Computed values

Within r2SCAN, HfZrTiPd4As4 (Pm) (absolute temperature 600 K) (remark: metallic, and in good metals electrons carry most of the heat; the lattice part leaves out scattering by electrons, so may be too high) is found to have an a-axis lattice thermal conductivity of 1.2 W m⁻¹ K⁻¹, a b-direction phonon thermal conductivity kph of 1.6 W m⁻¹ K⁻¹ and a κL along c of 1.6 W m⁻¹ K⁻¹.